First-principles data

Task: estimate the harmonic transition-state theory on RPBE//rev-vdW-DF2 result for CH$_{3}$OH(ads) → CH$_{3}$(ads) + OH(ads) on mixed-terminated (Al/Ru) RuAl(110) (remark: the path may rise further; only an estimate, as no saddle converged).
Answer: log10 of the forward rate constant in s⁻¹ (200 °C) 2.5, log10 of the forward rate constant in s⁻¹ (300 °C) 4.1, log10 of the forward rate constant in s⁻¹ (400 °C) 5.2, log10 of the backward rate constant in s⁻¹ (300 °C, per site at unit coverages) -2.0 and log10 of the reaction probability per collision from the gas (300 °C) -11.1

Task: estimate the harmonic transition-state theory on rev-vdW-DF2 result for the surface reaction CH$_{3}$C(O)$_{2}$CHC(O)O_ads → CH$_{3}$C(O)$_{2}$CC(O)O_ads + H_ads on single-crystal Rh(100) (remark: this method missed its lab check on barriers).
Answer: log10 of the forward rate constant in s⁻¹ (200 °C) 5.3, log10 of the forward rate constant in s⁻¹ (300 °C) 6.8, log10 of the forward rate constant in s⁻¹ (400 °C) 7.9 and log10 of the backward rate constant in s⁻¹ (300 °C, per site at unit coverages) 6.1

Q: What does harmonic transition-state theory on r2SCAN+rVV10//rev-vdW-DF2 give for the reaction AlI* → Al* + I* on Al/Cu-terminated η2-CuAl(001) (axes b < c < a) (remark: the same calculation in rev-vdW-DF2 missed its lab check on barriers)?
A: The log10 of the forward rate constant in s⁻¹ (200 °C) is 9.6, the log10 of the forward rate constant in s⁻¹ (300 °C) is 10.0, the log10 of the forward rate constant in s⁻¹ (400 °C) is 10.4, the log10 of the backward rate constant in s⁻¹ (300 °C, per site at unit coverages) is 9.5 and the log10 of the reaction probability per collision from the gas (300 °C) is 0.0.

Q: What does harmonic transition-state theory on rev-vdW-DF2 give for the reaction C2H4* → 2 CH2* on Si-terminated PtSi(011) (axes b < a < c) precovered with 15.8 Si per nm² (1.58 nm² cell) (remark: this method missed its lab check on clean surfaces' barriers; the surface itself rearranges; the layer rearranges into a higher form than its reference, and a lower one may exist; the barrier may be too high, as the path starts above the reactants' lowest state; the search may have missed a lower arrangement of the layer)?
A: The log10 of the forward rate constant in s⁻¹ (200 °C) is -10.7, the log10 of the forward rate constant in s⁻¹ (300 °C) is -6.4 and the log10 of the forward rate constant in s⁻¹ (400 °C) is -3.4.

Q: What does harmonic transition-state theory on optB88-vdW//rev-vdW-DF2 give for the surface reaction SiH$_{2}$I$_{2}$_ads → SiHI$_{2}$_ads + H_ads on C54-type TiSi$_{2}$(131) terminated by both Si and Ti atoms (axis convention a < b < c) (remark: the same calculation in rev-vdW-DF2 missed its lab check on barriers; an adsorbate has partly split; it probably has a faster way to split)?
A: The log10 of the forward rate constant in s⁻¹ (200 °C) is 9.6, the log10 of the forward rate constant in s⁻¹ (300 °C) is 10.3 and the log10 of the forward rate constant in s⁻¹ (400 °C) is 10.7.

Q: What does harmonic transition-state theory on RPBE//rev-vdW-DF2 give for the reaction Sc(N(CH3)2)3* → Sc(CH3NCH2)(N(CH3)2)2* + H* on Al/Sc-terminated Al3Sc(111) precovered with 10.3 Sc per nm² (2.03 nm² cell) (remark: the program warned about an electronic state; may be too fast, as any rise to the separated fragments isn't counted)?
A: The log10 of the forward rate constant in s⁻¹ (200 °C) is 6.4, the log10 of the forward rate constant in s⁻¹ (300 °C) is 7.5, the log10 of the forward rate constant in s⁻¹ (400 °C) is 8.2 and the log10 of the reaction probability per collision from the gas (300 °C) is 0.0.

Q: What does harmonic transition-state theory on rev-vdW-DF2 give for the reaction Ir(C2H4)2(Cp)* → Ir(C2H4)2* + (Cp)* on Ir(111) precovered with 7.4 O per nm² (1.61 nm² cell) (remark: this method missed its lab check on clean surfaces' barriers; the barrier may be far too high, as the path may not begin at the reactant's lowest pose; DFT didn't follow the whole path; may be too fast, as any rise to the separated fragments isn't counted)?
A: The log10 of the forward rate constant in s⁻¹ (200 °C) is -4.0, the log10 of the forward rate constant in s⁻¹ (300 °C) is -1.0 and the log10 of the forward rate constant in s⁻¹ (400 °C) is 1.2.

Task: estimate the harmonic transition-state theory on rev-vdW-DF2 result for the SiH$_{3}$Cl* → SiH$_{3}$* + Cl* step on Si-terminated CoSi$_{2}$(111) at a PF$_{3}$ precoverage of 1.8 nm⁻² (1.12 nm² cell) (remark: this method missed its lab check on clean surfaces' barriers).
Answer: log10 of the forward rate constant in s⁻¹ (200 °C) 4.3, log10 of the forward rate constant in s⁻¹ (300 °C) 5.6, log10 of the forward rate constant in s⁻¹ (400 °C) 6.5, log10 of the backward rate constant in s⁻¹ (300 °C, per site at unit coverages) 1.1 and log10 of the reaction probability per collision from the gas (300 °C, if the layer doesn't block it) -6.5

Task: estimate the harmonic transition-state theory on optB88-vdW//rev-vdW-DF2 result for the reaction SiCH3* + H* → CH4* + Si* on Sc/Si-terminated ScSi(010) (axes c < a < b) (remark: the same calculation in rev-vdW-DF2 missed its lab check on barriers; only an estimate, as no saddle converged).
Answer: log10 of the forward rate constant in s⁻¹ (200 °C, per site at unit coverages) 1.4, log10 of the forward rate constant in s⁻¹ (300 °C, per site at unit coverages) 3.5, log10 of the forward rate constant in s⁻¹ (400 °C, per site at unit coverages) 5.0 and log10 of the backward rate constant in s⁻¹ (300 °C, per site at unit coverages) -0.2

Task: estimate the harmonic transition-state theory on optB88-vdW//rev-vdW-DF2 result for adsorbed Al(C$_{2}$H$_{5}$)$_{2}$I → adsorbed Al(C$_{2}$H$_{5}$)$_{2}$ + adsorbed I on θ-CuAl$_{2}$(101) with Al/Cu termination (remark: the same calculation in rev-vdW-DF2 missed its lab check on barriers; a bond is so stretched that an adsorbate may be little more than its pieces; no saddle was found on the path).
Answer: log10 of the forward rate constant in s⁻¹ (200 °C) 11.8, log10 of the forward rate constant in s⁻¹ (300 °C) 12.1 and log10 of the forward rate constant in s⁻¹ (400 °C) 12.3

Q: What does harmonic transition-state theory on RPBE//rev-vdW-DF2 give for the reaction Ru(C2H5)Cp(CO)2* → RuCp(CO)2* + C2H5* on Ru(0001) precovered with 7.5 NH per nm² (1.59 nm² cell) (remark: the layer has a lower arrangement that the search missed; may be too fast, as any rise to the separated fragments isn't counted; the reactant is unbound in this method, so this means little)?
A: The log10 of the forward rate constant in s⁻¹ (200 °C) is -0.2, the log10 of the forward rate constant in s⁻¹ (300 °C) is 2.1 and the log10 of the forward rate constant in s⁻¹ (400 °C) is 3.8.

Q: What does harmonic transition-state theory on rev-vdW-DF2 give for the reaction MoCl4* → MoCl3* + Cl* on Mo/Si-terminated tetragonal MoSi2(110) (remark: this method missed its lab check on barriers)?
A: The log10 of the forward rate constant in s⁻¹ (200 °C) is 6.2, the log10 of the forward rate constant in s⁻¹ (300 °C) is 7.4, the log10 of the forward rate constant in s⁻¹ (400 °C) is 8.3, the log10 of the backward rate constant in s⁻¹ (300 °C, per site at unit coverages) is 9.8 and the log10 of the reaction probability per collision from the gas (300 °C) is 0.0.

Q: What does harmonic transition-state theory on r2SCAN+rVV10//rev-vdW-DF2 give for the reaction CoCp(CO)2* → CoCp(CO)* + CO* on Co/Si-terminated CoSi(100) precovered with 5.1 I per nm² (1.56 nm² cell) (remark: the same calculation in rev-vdW-DF2 missed its lab check on clean surfaces' barriers; the energy of spin polarization is rev-vdW-DF2's; the slab's lower magnetic state isn't used; may be too fast, as any rise to the separated fragments isn't counted)?
A: The log10 of the forward rate constant in s⁻¹ (200 °C) is 6.6, the log10 of the forward rate constant in s⁻¹ (300 °C) is 7.6, the log10 of the forward rate constant in s⁻¹ (400 °C) is 8.4 and the log10 of the reaction probability per collision from the gas (300 °C, if the layer doesn't block it) is -6.5.

Q: What does harmonic transition-state theory on optB88-vdW//rev-vdW-DF2 give for the step in which adsorbed CHCHCHCHCCH and adsorbed O react to give adsorbed CHCCHCHCCH and adsorbed OH on W(110) (remark: the same calculation in rev-vdW-DF2 missed its lab check on barriers)?
A: The log10 of the forward rate constant in s⁻¹ (200 °C, per site at unit coverages) is -3.8, the log10 of the forward rate constant in s⁻¹ (300 °C, per site at unit coverages) is -0.7, the log10 of the forward rate constant in s⁻¹ (400 °C, per site at unit coverages) is 1.4 and the log10 of the backward rate constant in s⁻¹ (300 °C, per site at unit coverages) is 0.3.

Q: What does harmonic transition-state theory on optB88-vdW//rev-vdW-DF2 give for the reaction HI* → H* + I* on Mo(110) precovered with 2.9 (CH3)3CN per nm² (1.75 nm² cell) (remark: the same calculation in rev-vdW-DF2 missed its lab check on clean surfaces' barriers; the saddle is mainly another motion than the bond's breaking)?
A: The log10 of the forward rate constant in s⁻¹ (200 °C) is 11.3, the log10 of the forward rate constant in s⁻¹ (300 °C) is 11.5, the log10 of the forward rate constant in s⁻¹ (400 °C) is 11.7 and the log10 of the backward rate constant in s⁻¹ (300 °C, per site at unit coverages) is -10.3.

Task: estimate the harmonic transition-state theory on RPBE//rev-vdW-DF2 result for decomposition of H$_{2}$O* to OH* + H* on Ru/Si-terminated RuSi(110) in the CsCl structure type, preloaded with 13.4 O/nm² (0.97 nm² cell) (remark: the surface itself rearranges; the layer has a lower arrangement that the search missed; the layer rearranges into a higher form than its reference, and a lower one may exist; may include a further rebuilding of the surface).
Answer: log10 of the forward rate constant in s⁻¹ (200 °C) 2.1, log10 of the forward rate constant in s⁻¹ (300 °C) 4.0 and log10 of the forward rate constant in s⁻¹ (400 °C) 5.3

Task: estimate the harmonic transition-state theory on rev-vdW-DF2 result for the reaction SiCH2CHCH2* → CH2CHCH2* + Si* on Ni/Si-terminated NiSi(010) (axes b < a < c) (remark: this method missed its lab check on barriers; the barrier may be too low, as DFT didn't follow the whole path).
Answer: log10 of the forward rate constant in s⁻¹ (200 °C) 7.1, log10 of the forward rate constant in s⁻¹ (300 °C) 8.3, log10 of the forward rate constant in s⁻¹ (400 °C) 9.2 and log10 of the backward rate constant in s⁻¹ (300 °C, per site at unit coverages) 7.4

Task: estimate the harmonic transition-state theory on RPBE//rev-vdW-DF2 result for the splitting of H$_{2}$* into 2 H* on RhAl(110) terminated by both Al and Rh, with Cl precoverage of 6.9 per nm² (1.01 nm² cell).
Answer: log10 of the forward rate constant in s⁻¹ (200 °C) 12.8, log10 of the forward rate constant in s⁻¹ (300 °C) 12.9, log10 of the forward rate constant in s⁻¹ (400 °C) 12.9 and log10 of the backward rate constant in s⁻¹ (300 °C, per site at unit coverages) 11.1

Q: What does harmonic transition-state theory on r2SCAN+rVV10//rev-vdW-DF2 give for the reaction CH3CHCH2* → CH2CHCH2* + H* on Pt(111) (remark: the same calculation in rev-vdW-DF2 missed its lab check on barriers)?
A: The log10 of the forward rate constant in s⁻¹ (200 °C) is 6.3, the log10 of the forward rate constant in s⁻¹ (300 °C) is 7.4, the log10 of the forward rate constant in s⁻¹ (400 °C) is 8.2, the log10 of the backward rate constant in s⁻¹ (300 °C, per site at unit coverages) is 4.2 and the log10 of the reaction probability per collision from the gas (300 °C) is 0.0.

Q: What does harmonic transition-state theory on rev-vdW-DF2 give for the reaction AlH(acac)* → AlH* + acac* on Al-terminated Ni$_{2}$Al$_{3}$(10-11) (acac: acetylacetonate) (remark: this method missed its lab check on barriers)?
A: The log10 of the forward rate constant in s⁻¹ (200 °C) is 2.9, the log10 of the forward rate constant in s⁻¹ (300 °C) is 4.7, the log10 of the forward rate constant in s⁻¹ (400 °C) is 6.0 and the log10 of the backward rate constant in s⁻¹ (300 °C, per site at unit coverages) is 5.5.

Q: What does harmonic transition-state theory on optB88-vdW//rev-vdW-DF2 give for the surface reaction Hf(NH$_{3}$)Cl$_{3}$_ads → Hf(NH$_{2}$)Cl$_{3}$_ads + H_ads on HfN(100), Hf/N termination (remark: the same calculation in rev-vdW-DF2 missed its lab check on barriers; the barrier may be too low, as DFT didn't follow the whole path)?
A: The log10 of the forward rate constant in s⁻¹ (200 °C) is 10.8, the log10 of the forward rate constant in s⁻¹ (300 °C) is 11.0, the log10 of the forward rate constant in s⁻¹ (400 °C) is 11.2 and the log10 of the backward rate constant in s⁻¹ (300 °C, per site at unit coverages) is -4.8.

Q: What does harmonic transition-state theory on optB88-vdW//rev-vdW-DF2 give for the reaction Co(Me-amd)2* + O* → Co(Me-amd)* + CH3NC(CH3)(O)NCH3* on Co(0001) (Me-amd: N,N'-dimethylacetamidinate) (remark: the same calculation in rev-vdW-DF2 missed its lab check on barriers; the saddle has no imaginary mode on a rigid slab; the barrier may be too low, as DFT didn't follow the whole path; DFT didn't follow the whole path)?
A: The log10 of the forward rate constant in s⁻¹ (200 °C, per site at unit coverages) is -9.4, the log10 of the forward rate constant in s⁻¹ (300 °C, per site at unit coverages) is -5.3, the log10 of the forward rate constant in s⁻¹ (400 °C, per site at unit coverages) is -2.5 and the log10 of the backward rate constant in s⁻¹ (300 °C, per site at unit coverages) is 6.4.

Q: What does harmonic transition-state theory on rev-vdW-DF2 give for the reaction Al(CH3CH(CH2)CH3)(Cp)* → Al(Cp)* + CH3CH(CH2)CH3* on Al-terminated D023-ZrAl3(110) (remark: this method missed its lab check on barriers; no saddle, as the path falls straight to the products)?
A: The log10 of the forward rate constant in s⁻¹ (200 °C) is 12.2, the log10 of the forward rate constant in s⁻¹ (300 °C) is 12.3, the log10 of the forward rate constant in s⁻¹ (400 °C) is 12.3 and the log10 of the backward rate constant in s⁻¹ (300 °C, per site at unit coverages) is 10.7.

Q: What does harmonic transition-state theory on optB88-vdW//rev-vdW-DF2 give for the reaction NbBr5* → NbBr4* + Br* on Si-terminated NbSi2(10-12) precovered with 7.8 Cl per nm² (1.53 nm² cell) (remark: the same calculation in rev-vdW-DF2 missed its lab check on clean surfaces' barriers; the surface itself rearranges; an adsorbed state may be short-lived; the layer has a lower arrangement that the search missed; the layer rearranges into a higher form than its reference, and a lower one may exist; may be too fast, as any rise to the separated fragments isn't counted)?
A: The log10 of the forward rate constant in s⁻¹ (200 °C) is 6.4, the log10 of the forward rate constant in s⁻¹ (300 °C) is 7.5 and the log10 of the forward rate constant in s⁻¹ (400 °C) is 8.3.